## Ti3Co2Cu in P4/mmm, #123
PBEsol results
density of states within about 0.4 eV of the Fermi level: 1.189 states/eV per atom
largest spin moment on one atom: 0.000 μB

## Th2SiGeSe2 in Immm, #71
HSE06 results
density of states within about 0.4 eV of the Fermi level: 0.137 states/eV per atom
highest zone-centre vibration of the computed cell: 308.9 cm⁻¹

## YSnAs2 in P4/mmm
HSE06 results
remark: doubtful
density of states within about 0.4 eV of the Fermi level: 0.279 states/eV per atom

## Sr8Pt2PdAu in P-1, #2
GAM results
density of states within about 0.4 eV of the Fermi level: 0.634 states/eV per atom
energy of mixing from Sr4PtPd and Sr4PtAu in the C2/m structure: -2.076 meV/atom

## Cu2HgSnS3Te in Cm
PBEsol results
density of states within about 0.4 eV of the Fermi level: 0.145 states/eV per atom
shear modulus (Hill average): 22.48 GPa
Young's modulus (Hill average): 60.65 GPa
highest zone-centre vibration of the computed cell: 318.2 cm⁻¹
Poisson's ratio (Hill average): 0.349
longitudinal speed of sound in a polycrystal: 3.983 km/s

## Ag4CuAu3P4 in I-42m, #121
HISS results
density of states within about 0.4 eV of the Fermi level: 0.284 states/eV per atom

## Nb3Ru6Mn2Fe in Immm, #71
r2SCAN results
remark: doubtful: the average over energy may be far from the value at the Fermi level itself, and can even change the other way
density of states within about 0.4 eV of the Fermi level: 0.560 states/eV per atom

## Hf2TaV3N6 in R32, #155
r²SCAN-L results
density of states within about 0.4 eV of the Fermi level: 0.443 states/eV per atom

## LaPtInGa2 in F222, #22
r²SCAN+D3(BJ) results
density of states within about 0.4 eV of the Fermi level: 0.436 states/eV per atom

## BaSi in Pnma, #62
HSE06 results
density of states within about 0.4 eV of the Fermi level: 0.271 states/eV per atom

## Sr2Mg5Ga3 in Amm2, #38
optB86b-vdW results
density of states within about 0.4 eV of the Fermi level: 0.522 states/eV per atom

## Mo6As5P in P-62m
rev-vdW-DF2 results
density of states within about 0.4 eV of the Fermi level: 0.470 states/eV per atom
energy of mixing from MoP and MoAs in the P-6m2 structure: 6.290 meV/atom